Simulation summary

When a single W adatom on Si(100)-(2×1), with one Cl on each dimer atom is calculated with r²SCAN+rVV10, the adatom–Si bond length (shortest) at the lowest-barrier diffusion transition state is 2.26 Å, the elevation above the unadsorbed surface's outermost atom at the activated state of the easiest hop is -2.09 Å and the size of the adatom's Hirshfeld spin moment at the activated state of the easiest hop is 0.00 μ_B.